DFT results

Compound, Symmetry, System, Functional, Remark, Calculated E_g [eV], measured
VTiS2Se2, P-3m1, -, rVV10+SOC, -, 0.00, -
Si5Ge6C, P3m1, uniaxial [0001] strain of +1.5%, r2SCAN, -, 0.00, -
MnAgNaH6, F-43m, -, PBEsol+SOC, -, 0.31, -
In3AlN3Sb, P3m1, -, HSE06, -, 0.00, -
Fe3Ir3Co8, Cmmm, -1.5% uniaxial strain along [010], r2SCAN, -, 0.00, -
AlInTe2, Cm, uniaxial [100] strain of -1.5%, M08-HX, -, 3.19, -
Ge4SSe2Te, P2/m, P = 3 GPa, LAK, -, 0.00, -
iron disilicide (FeSi2), Cmce, -, HSE06, -, 1.66, "band gap = 0.87 eV (β, orthorhombic, 298 K, direct)"
Ir4Pt6Ni2CuAu3, P1, at 1.5 GPa, PBEsol, -, 0.00, -
MgZnTe2, Pmn21, +3% uniaxial strain along [100], PBEsol, -, 1.58, -
Mo3S3Se2Te, P3m1, -, LDA, doubtful: so small a gap may close between the k-points, 0.02, -
cubic potassium hexachlorostannate(IV), -, -, GW (G0W0@PBEsol), -, 4.92, -
selenium(IV) oxide (SeO2), Pmc2_1, biaxially strained by -1.5% in the (100) plane, PBE0, -, 5.88, -
CoIrFe4Si2, P-4m2, -, LDA, -, 0.00, -
SnTa2O6, C2/m, biaxially strained by -2.4% in the (001) plane, PBEsol, -, 2.14, -
Ga4S4SeTe, C2/m, -, HSE06, -, 0.00, -